Computed values

- hexagonal-diamond Ge [P63/mmc], (10-10) surface, 10.4 Å film, hydrogen-capped: DFT (LDA) surface energy referenced to the bulk and molecular H<sub>2</sub> 0.173 J/m2
- 3C-carborundum, (110) surface plane, 7.7-Å-thick slab passivated with hydrogen: PET-MAD-S 1.6 (machine-learned potential) surface energy referenced to the bulk and molecular H<sub>2</sub> 0.073 J/m2